{"compound": "La2O7Ti2", "space_group": "Cmc21", "system": "Ti-site Fe (site 2 of 2), substitution level 1/8", "method": "DFT (PBEsol)", "net spin moment of the cell [μB]": 4, "largest spin moment on one atom [μB]": 2.744}
{"compound": "PTe2TiZr", "system": "neutral Te-on-P antisite in a sheet, 35-atom supercell", "method": "DFT (PBE)", "density of states within about 0.4 eV of the Fermi level [states/eV per atom]": 0.380}
{"compound": "AlAsIn3P3", "space_group": "Pm", "system": "neutral P-on-As antisite, 32-atom cell, chemical potentials of the pure elements", "method": "PET-OMat-S (machine-learned potential)", "formation energy [eV]": -0.06}
{"compound": "Al2InGaP3As", "space_group": "Cm", "method": "DFT (PBE)", "density [g/cm³]": 3.697, "mean distance to the nearest neighbour [Å]": 2.413, "lattice constant a [Å]": 13.30, "lattice constant b [Å]": 4.014, "lattice constant c [Å]": 6.938, "β of the conventional cell [°]": 99.88}
{"compound": "MnRh", "space_group": "Pm-3m", "method": "DFT (PBEsol)", "lattice constant a [Å]": 2.988, "density [g/cm³]": 9.829, "mean distance to the nearest neighbour [Å]": 2.587, "mean distance from Mn to its 8 nearest neighbours [Å]": 2.587, "measured": "a = 3.044 Å (β, CsCl type)"}
{"compound": "Al5As4P", "space_group": "I-4", "system": "neutral Al vacancy (next to 4 As), 30-atom cell, chemical potentials of the pure elements", "method": "PET-OMat-S (machine-learned potential)", "formation energy [eV]": 4.15}
{"compound": "AlBN2", "space_group": "P3m1", "system": "Si substituting for B (site 1 of 4), 8.33% Si", "method": "DFT (PBEsol)", "remark": "doubtful", "net spin moment of the cell [μB]": 0.320, "largest spin moment on one atom [μB]": 0.008}
{"compound": "Bi3N8V3", "space_group": "Pm", "method": "DFT-LDA", "lattice constant a [Å]": 7.463, "lattice constant b [Å]": 3.292, "lattice constant c [Å]": 8.660}
{"compound": "WMoSe3Te", "space_group": "C2/m", "method": "rev-vdW-DF2", "formation energy [eV per atom]": -0.49}
{"compound": "GeSi3Ti3Zr", "space_group": "Pm", "system": "Si-site Sb (site 2 of 3), (001) biaxial strain ε_∥ = +2.4% (ordered-cell indexing), 8.33% Sb", "method": "DFT-LDA", "density of states within about 0.4 eV of the Fermi level [states/eV per atom]": 0.474}
{"compound": "FeMnNi2", "space_group": "I-4m2", "system": "(100) slab, 5.2 Å thick film", "method": "DFT (PBEsol)", "remark": "not the ground state", "mean distance to the nearest neighbour [Å]": 2.420, "distance between the film's outermost nuclei [Å]": 3.651, "shortest distance between two atoms [Å]": 2.377}
{"compound": "GeSi3", "space_group": "Pmc21", "system": "(010) slab, 13.4 Å layer with hydrogen surface passivation", "method": "HSE06@PBE", "computed band gap [eV]": 1.32}
{"compound": "Ge5Si3", "space_group": "P3m1", "method": "DFT (PBEsol)", "computed widest gap near the Fermi level [eV]": 0.265, "computed gap between filled and empty levels [eV]": 0.265}
{"compound": "GeSb2Te4", "space_group": "R3m", "system": "two-dimensional crystal, 1 monolayer", "method": "HSEsol", "computed band gap [eV]": 0.65}
{"compound": "C2TaZr", "space_group": "R-3m", "method": "rSCAN", "density of states within about 0.4 eV of the Fermi level [states/eV per atom]": 0.266}
{"compound": "MoSeTe", "system": "sheet", "method": "HSE06 hybrid DFT", "remark": "doubtful", "ionization energy [eV]": 5.11}